Task: estimate the DFT (r2SCAN) result for CaFe6Al6 (Immm).
Answer: site moments (Ca) -0.12 μB

Q: What does DFT (r2SCAN) give for Ni4Pd3Pt2 (C2/m)?
A: The site moments (Pt) is 0.40 μB.